- 2D heterostructure WTeSe/GaS: r2SCAN+rVV10 interlayer adhesion energy 14.87 meV/Å², separation between the two sheets 3.517 angstrom, interfacial dipole step ΔV 0.044 eV
- CuInS2(110) with an InGaP2(100) [zincblende (110)] overlayer: r2SCAN+rVV10 interfacial separation energy per unit area 1.57 J m⁻², smallest atom-to-atom distance between the two slabs 2.23 angstrom, interface dipole potential step -0.33 eV